DFT results

At the r2SCAN level, the (110) surface of TiVO4 (Pmc21) (10.4 Å film) shows a magnetic moment of 0.17 μB per atom.
At the HSE06 level, a neutral Au interstitial in AuAg4In7 (Amm2) (24-atom cell) shows a density of states within about 0.4 eV of the Fermi level of 0.308 states/eV per atom.
At the vdW-DF2 level, a (10-11)-oriented surface of Ti2N (dititanium nitride) (P-31m, trigonal) (9.7 Å film) shows a density of states within about 0.2 eV of the Fermi level of 0.989 states/eV per atom.
At the LDA level, Cl2H4MnOS (C2, monoclinic) shows a theoretical band gap of 1.79 eV.
At the PBEsol level, Zn-site Cd (CdZn) in GaLiS4Zn2 (I-42m, tetragonal) (1 in 8) shows a substitution energy of 0.44 eV.
At the SOGGA level, a (110)-oriented surface of AlV3 (P4/mmm, tetragonal) (4.3 Å film) shows a work function of 4.74 eV.
According to PBEsol, a (100)-oriented surface of F3KLi2 (I4/mmm, tetragonal) (3.8 Å film) has a surface energy of 0.41 J/m².
According to PBEsol, a neutral Ir vacancy in IrBiO4 (P-1) (36-atom cell) has a density of states within about 0.4 eV of the Fermi level of 0.518 states/eV per atom.